At the the bands' velocities (r2SCAN, with PBEsol's spin-orbit correction) level, Bi4Ba10O3 (I4/mmm, #139) shows a plasma energy in r2SCAN, with any correction for spin-orbit coupling of 1.92 eV.

At the HSE06, with r2SCAN's spin-orbit correction level, SnHfO4 (Cmmm, #65) shows a calculated band gap in the photodiode of 4.16 eV.

At the r2SCAN level, the (0001) surface plane of Al4CdSb4S (R3m, #160) (remark: may be polar) shows a surface energy of 0.79 J/m².

At the r2SCAN level, the (001) surface of BaCuSi2O6 (I4/mmm) shows an ionization energy of 3.46 eV.

According to HSE06, with r2SCAN's spin-orbit correction, MgGeAs2 (I-42d, #122) has a calculated band gap in the photodiode of 1.46 eV.

At the r2SCAN level, B2 CdLa shows a largest atomic moment of 0.21 μB, a magnetisation of 0.09 T, a size of the spin polarisation at Fermi level of 32 % and a lead of parallel spins over the best other order of 7 meV per magnetic atom.

At the r2SCAN+U level, double perovskite ZrMgLa2O6 shows a shear modulus of 77 GPa and a Young's modulus of 197 GPa.

According to r2SCAN+rVV10, InMg2AgSe4 (Cm, #8) has a lattice thermal conductivity along a at 300 K by the Boltzmann equation in r2SCAN of 0.82 W/(m K), a lattice thermal conductivity along b at 300 K by the Boltzmann equation in r2SCAN of 1.50 W/(m K), a lattice thermal conductivity along c at 300 K by the Boltzmann equation in r2SCAN of 1.02 W/(m K), a free path beyond which half of the heat is carried at 300 K by the Boltzmann equation in r2SCAN of 6.8 nm, a mean lattice thermal conductivity with one isotope of each element at 300 K by the Boltzmann equation in r2SCAN of 1.14 W/(m K) and a share of the heat-carrying phonons' scattering that is by four-phonon collisions at 300 K by the Boltzmann equation in r2SCAN of 30.0 %.

According to r2SCAN, Ga2CaTe4 (Cccm, #66) has a shear modulus of 16 GPa and a Young's modulus of 40 GPa.

According to r2SCAN, Al2ZnO4 spinel (Fd-3m, #227) has a density of 4.62 g/cm³, an energy above competing phases of -66 meV/atom and a cohesive energy of 5.75 eV/atom. In experiments on it, the density is 4.62 g/cm³ (gahnite, 298 K, specific gravity).

According to r2SCAN, the (111) surface of Ti4Zn2O (Fd-3m) has a surface energy of 1.90 J/m².

According to r2SCAN, Mn3Li2O7 (P-1, #2) has a density of 4.12 g/cm³, an energy above competing phases of 17 meV/atom and a cohesive energy of 4.86 eV/atom.